First-principles data

We ran HSE06 hybrid DFT on the (101) surface of Hf4CuGa in P4/mcc (4.0 Å film) (remark: doubtful: it includes the strain energy of another functional's geometry) and found that its surface formation energy is 1.86 J m-2.

When Au2C3S3 in P-1 is calculated with DFT (PBEsol), the formation energy per atom is 0.13 eV atom⁻¹.

We ran r2SCAN meta-GGA on a sheet of PtSn$_{2}$S$_{4}$Se$_{2}$ (remark: doubtful) and found that its EA is 4.94 eV.

We ran r2SCAN+rVV10 on the (100) surface of Na2SrCoO4 in I-4 (14.2 Å film) and found that its ionization potential is 5.09 eV.

When the C$_{\mathrm{N}}$ defect (site 2 of 4) in V$_{2}$Nb$_{4}$TaN$_{7}$ in P$\bar{6}$m2 (3.57% C) is calculated with DFT (PBEsol) (remark: doubtful), the total spin magnetic moment of the cell is 0.327 μB and the highest spin magnetic moment among all atomic sites is 0.022 μB.

When the Sn$_{\mathrm{Pt}}$ defect in A15 PtV$_{3}$ (1 in 8) is calculated with r2SCAN meta-GGA, the substitution energy is 1.52 eV.

When Bi$_{2}$BaO$_{6}$ in P$\bar{3}$1m is calculated with r2SCAN+D4, the calculated direct gap E$_{g}$,dir is 2.016 eV. Experiment gives it an optical gap of 1.93 eV (diffuse reflectance).

We ran r2SCAN meta-GGA on CuPd$_{2}$Pt$_{3}$(10$\bar{1}$0) in P$\bar{3}$m1 (7.1 Å film) and found that its D(E) averaged from about 0.2 eV below to about 0.2 eV above E$_{F}$ is 1.436 states/eV per atom.

When a neutral Sb vacancy in YPd2Sb in P63/mmc (32-atom cell) is calculated with r2SCAN+SOC, the D(E) averaged from about 0.4 eV below to about 0.4 eV above E$_{F}$ is 0.537 states/eV per atom.

When Ta$_{2}$Ti$_{2}$C$_{3}$(001) in C2/m (5.2 Å film) is calculated with HSE06 hybrid DFT, the D(E) averaged from about 0.2 eV below to about 0.2 eV above E$_{F}$ is 0.407 states/eV per atom.

We ran r2SCAN meta-GGA on the Co$_{\mathrm{Fe}}$ defect in cubic FeBaO$_{3}$ (1 in 7) (remark: doubtful: the cells may differ in a second way, such as a distortion that only some of them made, so their differences needn't come from the stated change) and found that its substitution energy is 1.53 eV.

When GaZn$_{5}$Ca$_{6}$(010) in Cmmm (7.6 Å film) is calculated with r2SCAN meta-GGA, the surface formation energy is 0.77 J m-2.

When Ta$_{2}$Zr$_{3}$C$_{5}$ in C2/m is calculated with MACE-MPA-0 (machine-learned potential) (remark: without LO-TO splitting), the ω$_{max}$(Γ) is 665 cm-1.

When PrNaS$_{2}$ in Fddd is calculated with DFT (PBEsol), the crystal density is 4.052 g/cc, the average nearest-neighbour interatomic distance is 2.783 Å and the average bond length from S to its 5 closest atoms is 2.807 Å.

We ran DFT (PBEsol) on Mo$_{2}$TlO$_{2}$Cl$_{7}$ in P$\bar{1}$ and found that its calculated largest gap near E$_{F}$ is 1.153 eV and its calculated energy gap between occupied and unoccupied states is 0.521 eV.

When TiV$_{2}$O$_{5}$(001) in Cmcm (9.7 Å film) is calculated with r2SCAN meta-GGA, the net magnetic moment μ is 0.50 μB per atom.

We ran PBEsol+SOC on Al$_{3}$IrFe$_{2}$(110) in P4/mmm (4.1 Å film) (remark: doubtful) and found that its D(E) averaged from about 0.2 eV below to about 0.2 eV above E$_{F}$ is 0.685 states/eV per atom.

When the Se$_{\mathrm{I}}$ defect (next to 2 Ca and 1 Sr) in a sheet of CaSr$_{2}$I$_{6}$ (1 in 18) is calculated with r2SCAN meta-GGA, the ionization potential is 6.65 eV.

We ran DFT (PBEsol) on Al$_{3}$Fe$_{2}$(001) in I4/mmm (14.2 Å film) and found that its calculated E$_{gap}$ is 0.00 eV.

When Fr2Ag4Cu2TeS3 in Cm is calculated with HSE06 hybrid DFT, the mean atomic volume is 34.8 Å3/atom.

We ran r2SCAN meta-GGA on the Sn$_{\mathrm{Se}}^{×}$ defect (site 1 of 3) in SnSc$_{6}$Se$_{5}$ in C2/m (36-atom cell, from the pure elements) and found that its E$_{form}$ is 2.20 eV.

We ran PET-OMat-S (machine-learned potential) on VMn$_{2}$GeN in I4/mcm and found that its formation energy per atom is -0.46 eV atom⁻¹.

When the V$_{\mathrm{Rh}}^{×}$ defect in Zn$_{3}$Rh$_{2}$IrZr$_{3}$ in P31m (27-atom cell) is calculated with r2SCAN+SOC, the D(E) averaged from about 0.4 eV below to about 0.4 eV above E$_{F}$ is 0.702 states/eV per atom.

When the (010) surface of Sc4N2Se3 in C2/m (3.7 Å film) is calculated with DFT-LDA, the calculated E$_{gap}$ is 2.50 eV.

When the (110) surface of Ag2HgGeS2Se2 in Fmm2 (5.8 Å film) is calculated with HSE06 hybrid DFT, the EA is 4.32 eV.

We ran HISS on a sheet of Sn$_{3}$Se$_{3}$S in P2$_{1}$/m (2 layers) and found that its EA is 4.52 eV.

When Pt$_{5}$MoV$_{4}$(110) in P4/mmm (5.7 Å film) is calculated with vdW-DF-C09 (remark: doubtful: it includes the strain energy of another functional's geometry), the surface formation energy is 3.32 J m-2.

When the Si$_{\mathrm{As}}$ defect in Th3P4-type Np$_{3}$As$_{4}$ in I$\bar{4}$3d (1 in 16) is calculated with DFT (PBEsol), the unit cell dimension a is 8.351 Å, the doped-site bond distance d$_{avg}$, averaged over the 9 nearest neighbours is 2.957 Å and the change in cell volume per atom is -0.117 %.

When a (100) film of Au$_{5}$Ni (about 13 Å thick ({100} on the underlying tetragonal axes), with Zn for the outermost Au) is calculated with HSEsol+SOC, the calculated E$_{gap}$ is 0.00 eV.

When Be$_{2}$LiNaP$_{2}$(11$\bar{2}$0) in P$\bar{3}$m1 (7.3 Å film) is calculated with HSEsol, the calculated direct gap E$_{g}$,dir is 2.206 eV.

When Cs$_{2}$Te$_{3}$(100) in Immm (6.6 Å film) is calculated with DFT (PBEsol), the surface formation energy is 0.42 J m-2.

When AlIn$_{4}$ScN$_{6}$ in C2 is calculated with HSE06 hybrid DFT, the calculated largest gap near E$_{F}$ is 2.073 eV and the calculated energy gap between occupied and unoccupied states is 2.073 eV.